Formula  Case  Functional  Remark  IR intensity per cell from the dynamic dipole normal to the surface [km/mol]
pristine Mo(110) slab  band of the symmetric C-H stretch of CH3 bonded to C (2 modes per cell) at the reacting site after the step AlMe2(OiPr) → AlMe(OiPr)* + Me*, simulation cell of 1.1 nm²  PBEsol  not checked against measurements; the product may have lower forms  4.0